{"compound": "B1 MgSe", "system": "+3% (110) biaxial strain", "measured": "unstrained MgSe (rock salt, Fm-3m): density = 4.21 g/cm³", "method": "r2SCAN meta-GGA", "density ρ [g/cm^3]": 4.022, "nearest-neighbor distance averaged over all atoms [Å]": 2.754, "d_min(Mg–first shell) [Å]": 2.754, "longest Mg–neighbour distance in the first coordination sphere [Å]": 2.814, "out-of-plane strain normal to (110) [%]": -1.444}
{"compound": "rhombohedral ordered GaAs0.5Sb0.5", "space_group": "R-3m", "method": "DFT (PBEsol)", "density ρ [g/cm^3]": 6.686, "nearest-neighbor distance averaged over all atoms [Å]": 2.699, "lattice parameter a [Å]": 3.795, "mean Ga-site bond distance (CN = 6) [Å]": 2.762}
{"compound": "monoclinic lithium tin lead selenide (Li2SnPbSe3)", "space_group": "Cm", "method": "HSE06 hybrid DFT", "density ρ [g/cm^3]": 5.382, "nearest-neighbor distance averaged over all atoms [Å]": 2.593, "lattice parameter a [Å]": 13.70, "unit-cell edge length b [Å]": 4.313, "length of lattice vector c [Å]": 6.799, "conventional unit cell angle β [°]": 117.7}
{"compound": "Nb3Ta2Mo", "space_group": "Amm2", "method": "r2SCAN meta-GGA", "density ρ [g/cm^3]": 11.62, "nearest-neighbor distance averaged over all atoms [Å]": 2.803, "lattice parameter a [Å]": 4.610, "unit-cell edge length b [Å]": 4.633, "length of lattice vector c [Å]": 9.861, "mean Ta-site bond distance (CN = 8) [Å]": 2.849}
{"compound": "HfZrTaCu", "space_group": "I4/mmm", "method": "r2SCAN meta-GGA", "density ρ [g/cm^3]": 11.39, "nearest-neighbor distance averaged over all atoms [Å]": 2.847, "lattice parameter a [Å]": 4.389, "length of lattice vector c [Å]": 15.57, "average distance between Zr and its 13 nearest neighbours [Å]": 3.032, "average distance between Ta and its 13 nearest neighbours [Å]": 3.029}
{"compound": "NaLiMgTe2", "space_group": "P3m1", "method": "r2SCAN meta-GGA", "density ρ [g/cm^3]": 3.658, "nearest-neighbor distance averaged over all atoms [Å]": 2.854, "lattice parameter a [Å]": 4.605, "length of lattice vector c [Å]": 7.649, "mean first-shell distance at the Te site [Å]": 2.984}
{"compound": "tetragonal Cd2MgS2Te", "space_group": "I-4m2", "method": "HSE06 hybrid DFT", "density ρ [g/cm^3]": 4.453, "nearest-neighbor distance averaged over all atoms [Å]": 2.566, "lattice parameter a [Å]": 4.301, "length of lattice vector c [Å]": 17.77, "mean Mg-site bond distance (CN = 4) [Å]": 2.484}
{"compound": "tetragonal Ta-Ti-Mo compound Ta3TiMo2", "space_group": "P4/mmm", "method": "r2SCAN meta-GGA", "density ρ [g/cm^3]": 12.77, "nearest-neighbor distance averaged over all atoms [Å]": 2.771, "lattice parameter a [Å]": 3.228, "length of lattice vector c [Å]": 9.771, "mean Ti-site bond distance (CN = 8) [Å]": 2.870}
{"compound": "hexagonal Mo-Rh compound MoRh", "space_group": "P-6m2", "method": "r2SCAN meta-GGA", "density ρ [g/cm^3]": 11.32, "nearest-neighbor distance averaged over all atoms [Å]": 2.724, "lattice parameter a [Å]": 2.762, "length of lattice vector c [Å]": 4.417, "mean Mo-site bond distance (CN = 12) [Å]": 2.743}
{"compound": "tetragonal Sc-Ti-Rh compound ScTiRh", "space_group": "P4/nmm", "method": "r2SCAN meta-GGA", "density ρ [g/cm^3]": 6.117, "nearest-neighbor distance averaged over all atoms [Å]": 2.703, "lattice parameter a [Å]": 3.064, "length of lattice vector c [Å]": 11.32, "mean Rh-site bond distance (CN = 13) [Å]": 2.873}
{"compound": "tetragonal Zr-Ir-Cu compound ZrIr2Cu", "space_group": "P4/mmm", "method": "r2SCAN meta-GGA", "density ρ [g/cm^3]": 14.89, "nearest-neighbor distance averaged over all atoms [Å]": 2.745, "lattice parameter a [Å]": 3.999, "length of lattice vector c [Å]": 3.761, "mean Cu-site bond distance (CN = 12) [Å]": 2.772}
{"compound": "B4AlPSb4", "space_group": "R3m", "method": "r2SCAN meta-GGA", "density ρ [g/cm^3]": 5.243, "nearest-neighbor distance averaged over all atoms [Å]": 2.228, "lattice parameter a [Å]": 3.703, "length of lattice vector c [Å]": 47.05, "mean B-site bond distance (CN = 4) [Å]": 2.242}
{"compound": "monoclinic copper indium scandium oxide (Cu2InScO4)", "space_group": "P2/m", "method": "r2SCAN meta-GGA", "density ρ [g/cm^3]": 5.463, "nearest-neighbor distance averaged over all atoms [Å]": 1.912, "lattice parameter a [Å]": 5.675, "unit-cell edge length b [Å]": 3.268, "length of lattice vector c [Å]": 6.043, "conventional unit cell angle β [°]": 107.9}
{"compound": "monoclinic CsRbAlInO4", "space_group": "P2/m", "method": "r2SCAN meta-GGA", "density ρ [g/cm^3]": 5.968, "nearest-neighbor distance averaged over all atoms [Å]": 2.253, "lattice parameter a [Å]": 5.553, "unit-cell edge length b [Å]": 3.258, "length of lattice vector c [Å]": 6.812, "conventional unit cell angle β [°]": 106.7}
{"compound": "orthorhombic B3AlN3As", "space_group": "Amm2", "system": "under an applied pressure of 1.5 GPa", "method": "r2SCAN meta-GGA", "density ρ [g/cm^3]": 4.052, "nearest-neighbor distance averaged over all atoms [Å]": 1.618, "mean N-site bond distance (CN = 4) [Å]": 1.739}
{"compound": "LiNbO3-type ZnGeO3", "method": "r2SCAN meta-GGA", "density ρ [g/cm^3]": 6.516, "nearest-neighbor distance averaged over all atoms [Å]": 1.892, "lattice parameter a [Å]": 5.016, "length of lattice vector c [Å]": 13.05, "average distance between Ge and its 6 nearest neighbours [Å]": 1.911}
{"compound": "monoclinic Sr2Ga2Al2TeS7", "space_group": "Cm", "method": "r2SCAN meta-GGA", "density ρ [g/cm^3]": 3.425, "nearest-neighbor distance averaged over all atoms [Å]": 2.410, "lattice parameter a [Å]": 10.86, "unit-cell edge length b [Å]": 10.65, "length of lattice vector c [Å]": 6.042, "conventional unit cell angle β [°]": 90.60}
{"compound": "rhombohedral barium indium germanide (Ba2In3Ge)", "space_group": "R-3m", "method": "DFT (PBEsol)", "density ρ [g/cm^3]": 6.803, "nearest-neighbor distance averaged over all atoms [Å]": 3.248, "lattice parameter a [Å]": 6.117, "length of lattice vector c [Å]": 15.63, "mean In-site bond distance (CN = 6) [Å]": 3.088}
{"compound": "YLuHgO2", "space_group": "I4mm", "method": "r2SCAN meta-GGA", "density ρ [g/cm^3]": 9.209, "nearest-neighbor distance averaged over all atoms [Å]": 2.432, "lattice parameter a [Å]": 3.920, "length of lattice vector c [Å]": 11.65, "mean Hg-site bond distance (CN = 22) [Å]": 3.564}
{"compound": "hexagonal lithium silver selenide (LiAgSe)", "space_group": "P63/mmc", "method": "HSE06 hybrid DFT", "density ρ [g/cm^3]": 5.512, "nearest-neighbor distance averaged over all atoms [Å]": 2.750, "lattice parameter a [Å]": 4.474, "length of lattice vector c [Å]": 6.735, "mean Li-site bond distance (CN = 12) [Å]": 3.083}
{"compound": "MgScAlO4", "space_group": "Imma", "method": "HSE06 hybrid DFT", "density ρ [g/cm^3]": 3.564, "nearest-neighbor distance averaged over all atoms [Å]": 1.958, "lattice parameter a [Å]": 5.856, "unit-cell edge length b [Å]": 6.060, "length of lattice vector c [Å]": 8.415, "mean Sc-site bond distance (CN = 6) [Å]": 2.076}
{"compound": "FePtNi10", "space_group": "C2/m", "method": "r2SCAN meta-GGA", "density ρ [g/cm^3]": 10.43, "nearest-neighbor distance averaged over all atoms [Å]": 2.466, "lattice parameter a [Å]": 7.105, "unit-cell edge length b [Å]": 7.098, "length of lattice vector c [Å]": 5.581, "conventional unit cell angle β [°]": 108.6}
{"compound": "orthorhombic magnesium scandium gallium sulfide (MgScGaS4)", "space_group": "Imma", "method": "r2SCAN meta-GGA", "density ρ [g/cm^3]": 3.148, "nearest-neighbor distance averaged over all atoms [Å]": 2.377, "lattice parameter a [Å]": 7.341, "unit-cell edge length b [Å]": 7.364, "length of lattice vector c [Å]": 10.43, "mean Ga-site bond distance (CN = 4) [Å]": 2.307}
{"compound": "tetragonal V-Ni compound V2Ni3", "space_group": "I4/mmm", "method": "r2SCAN meta-GGA", "density ρ [g/cm^3]": 8.151, "nearest-neighbor distance averaged over all atoms [Å]": 2.491, "lattice parameter a [Å]": 2.497, "length of lattice vector c [Å]": 18.16, "mean Ni-site bond distance (CN = 12) [Å]": 2.516}
{"compound": "monoclinic B3PAsSb", "space_group": "Cm", "method": "r2SCAN meta-GGA", "density ρ [g/cm^3]": 5.040, "nearest-neighbor distance averaged over all atoms [Å]": 2.031, "lattice parameter a [Å]": 11.38, "unit-cell edge length b [Å]": 3.426, "length of lattice vector c [Å]": 4.865, "conventional unit cell angle β [°]": 115.3}
{"compound": "orthorhombic ordered Mg0.25Cd0.75S", "space_group": "Pmm2", "method": "r2SCAN meta-GGA", "density ρ [g/cm^3]": 4.121, "nearest-neighbor distance averaged over all atoms [Å]": 2.497, "lattice parameter a [Å]": 4.121, "unit-cell edge length b [Å]": 8.237, "length of lattice vector c [Å]": 5.814, "mean S-site bond distance (CN = 4) [Å]": 2.522}
{"compound": "SrSn3S4", "space_group": "R-3m", "method": "r2SCAN meta-GGA", "density ρ [g/cm^3]": 4.642, "nearest-neighbor distance averaged over all atoms [Å]": 2.939, "lattice parameter a [Å]": 4.168, "length of lattice vector c [Å]": 40.79, "mean Sn-site bond distance (CN = 6) [Å]": 2.934}
{"compound": "orthorhombic Ag2HgSiSe4", "space_group": "Pmn21", "method": "r2SCAN meta-GGA", "density ρ [g/cm^3]": 6.115, "nearest-neighbor distance averaged over all atoms [Å]": 2.414, "lattice parameter a [Å]": 8.098, "unit-cell edge length b [Å]": 7.336, "length of lattice vector c [Å]": 6.951, "mean first-shell distance at the Se site [Å]": 2.291}
{"compound": "rhombohedral La-Cu-Ag compound La2CuAg", "space_group": "R3m", "method": "r2SCAN meta-GGA", "density ρ [g/cm^3]": 6.331, "nearest-neighbor distance averaged over all atoms [Å]": 3.035, "lattice parameter a [Å]": 4.247, "length of lattice vector c [Å]": 22.63, "mean Cu-site bond distance (CN = 6) [Å]": 2.992}
{"compound": "SrMgZrPt2", "space_group": "I-4m2", "method": "r2SCAN meta-GGA", "density ρ [g/cm^3]": 8.679, "nearest-neighbor distance averaged over all atoms [Å]": 2.846, "lattice parameter a [Å]": 4.390, "length of lattice vector c [Å]": 11.78, "mean Zr-site bond distance (CN = 4) [Å]": 2.710}
{"compound": "orthorhombic cobalt hafnium tantalum silicide (Co4HfTaSi4)", "space_group": "Cmmm", "method": "r2SCAN meta-GGA", "density ρ [g/cm^3]": 9.219, "nearest-neighbor distance averaged over all atoms [Å]": 2.329, "lattice parameter a [Å]": 5.154, "unit-cell edge length b [Å]": 9.595, "length of lattice vector c [Å]": 5.154, "mean Ta-site bond distance (CN = 16) [Å]": 2.916}
{"compound": "triclinic Li2CdGeSe2S2", "space_group": "P1", "method": "HSE06 hybrid DFT", "density ρ [g/cm^3]": 3.763, "nearest-neighbor distance averaged over all atoms [Å]": 2.355, "lattice parameter a [Å]": 5.802, "unit-cell edge length b [Å]": 5.806, "length of lattice vector c [Å]": 6.831, "mean Li-site bond distance (CN = 4) [Å]": 2.515}